Simulation summary

[r2SCAN] GaLaO6Te [P-31c]: √⟨u²⟩ per Cartesian component for La at 0 K = 0.035 Å, √⟨u²⟩ per Cartesian component for Ga at 0 K = 0.037 Å, √⟨u²⟩ per Cartesian component for Te at 0 K = 0.029 Å, √⟨u²⟩ per Cartesian component for O at 0 K = 0.056 Å